We ran RPBE + transition-state theory with a kT/h prefactor on a Ge dangling bond (backed by two Ge and one Si) near the interface of SiO2 on relaxed Si0.25Ge0.75(001) (0.5 Å into the Si0.25Ge0.75 from interface 2, total charge 0, reaction: Ge-H → bare Ge + H on a nearby anion) (remark: one path at one site in one model; the same calculation in HSE06 missed its lab check) and found that its log10(k_f/s⁻¹) with zero-point energy correction at 125 °C is -14.6, its log10(k_f/s⁻¹) with zero-point energy correction at 400 °C is -3.1, its common logarithm of the zero-point-corrected back-reaction rate in s⁻¹ at 125 °C is 9.2 and its common logarithm of the zero-point-corrected back-reaction rate in s⁻¹ at 400 °C is 10.9.